Computed values

CHfNbS (space group #164); HSE06 (remark: doubtful: it includes the strain energy of another functional's geometry); relative energy vs. P-6m2 ordering: 6.000 meV/atom
AsBa2BiLi2 (space group #51); r²SCAN; relative energy vs. P-6m2 ordering: 1.502 meV/atom